formula, symmetry, system, functional, result, observed
Mo₄WZrN₆, P3m1, "ε_[1-100] = +1.5%, uniaxial", r2SCAN, a-axis lattice constant 2.915 Å; c lattice constant 17.20 Å; volumetric mass density 9.842 g/cm3; mean nearest-neighbour (NN) spacing 2.179 Å; shortest N–neighbor distance in the first coordination shell 2.158 Å; longest N bond length in the first coordination shell 2.305 Å, -
VNb₂TaO₁₀, Pm, -, PBEsol, a-axis lattice constant 3.924 Å; b-axis lattice constant 3.772 Å; c lattice constant 12.65 Å; volumetric mass density 5.123 g/cm3; mean nearest-neighbour (NN) spacing 1.827 Å; β (conventional cell) 90.05 degrees, -
RbPb2PBr2, P-6m2, +2% biaxial strain in the (0001) plane, PBE, a-axis lattice constant 4.387 Å; c lattice constant 12.39 Å; volumetric mass density 5.554 g/cm3; mean nearest-neighbour (NN) spacing 3.214 Å; shortest Br–neighbor distance in the first coordination shell 3.391 Å; longest Br bond length in the first coordination shell 3.402 Å, -
NiRu, R-3m, -, PBE, a-axis lattice constant 2.620 Å; c lattice constant 12.62 Å; volumetric mass density 10.62 g/cm3; mean nearest-neighbour (NN) spacing 2.590 Å; shortest Ru–neighbor distance in the first coordination shell 2.590 Å; longest Ru bond length in the first coordination shell 2.620 Å, -
Pb2BiTaO6, Fm-3m, -, PBE, a-axis lattice constant 8.590 Å; volumetric mass density 9.433 g/cm3; mean nearest-neighbour (NN) spacing 2.230 Å, -
AlBN₂, R3m, under biaxial strain of -1% in the (0001) plane, PBE, a-axis lattice constant 2.837 Å; c lattice constant 14.11 Å; volumetric mass density 3.333 g/cm3; mean nearest-neighbour (NN) spacing 1.644 Å; shortest Al–neighbor distance in the first coordination shell 1.804 Å; longest Al bond length in the first coordination shell 1.888 Å, -
HfN, P63/mmc, -, PBE, a-axis lattice constant 3.149 Å; c lattice constant 5.652 Å; volumetric mass density 13.17 g/cm3; mean nearest-neighbour (NN) spacing 2.303 Å, "HfN (fcc, Fm-3m): density = 13.94 g/cm³"
Pt₂SnTeS₂Se₃, -, atomically thin sheet, PBEsol, a-axis lattice constant 3.723 Å; b-axis lattice constant 19.17 Å; mean nearest-neighbour (NN) spacing 2.478 Å; out-of-plane distance between the outermost atoms 3.166 Å, -